At the DFT-LDA level, the (110) face of AgZn2Ga (space group P4/mmm) (7.2 Å thin film) shows a work function φ of 4.63 eV.
At the WC level, a (010) film of CrRh2 (approximately 14 Å in thickness, {10-10}-oriented with respect to the parent hexagonal axes) shows a work function φ of 5.08 eV.
At the r2SCAN meta-GGA level, a (100) film of MgHfBi (about 11 Å thick ({110} on the underlying tetragonal axes), with Hg for the outermost Mg) shows a work function φ of 4.14 eV.
At the r2SCAN meta-GGA level, the (11-20) face of PdNi5 (space group P-3m1) (7.6 Å thin film) shows a work function φ of 4.34 eV.
According to OFR2, the (001) face of YCo4Sn2Ge4 (space group I-42m) (8.3 Å thin film) has a work function φ of 4.77 eV.
At the DFT-LDA level, the (010) surface of HfCoSi (space group Pnma) (5.7 Å film) shows a work function φ of 4.62 eV.
According to r2SCAN+SOC, the (010) face of Ta10Nb3 (space group P-1) (5.4 Å thin film) has a work function φ of 3.86 eV.
According to r2SCAN meta-GGA, the (10-10) face of Mg2Ni3P (space group P6_3/mmc) (4.2 Å thin film) has a work function φ of 4.05 eV.
At the HSE06 hybrid DFT level, the (11-20) face of SrCu (space group R-3m) (4.3 Å thin film) shows a work function φ of 2.73 eV.
According to HISS, a (001) film of Rh4Pd (film thickness ~14 Å, {110}-oriented with respect to the parent cubic axes) has a work function φ of 4.73 eV.
According to HSE06 hybrid DFT, the (100) face of NbNi2Al5 (space group I4/mmm) (7.9 Å thin film) has a work function φ of 4.38 eV.
According to DFT-LDA, the (101) face of Nb5Te4 (space group I4/m) (13.7 Å thin film) has a work function φ of 4.00 eV.